First-principles data

F at the Cu Σ3 (112)[11̄0] symmetric tilt GB (fcc), area per solute atom of 0.63 nm²
functional: DFT (PBEsol)
remark: the same calculation in r2SCAN missed its lab check
segregation energy at the most stable site, relative to a substitutional site in bulk Cu (negative = favorable segregation): -0.41 eV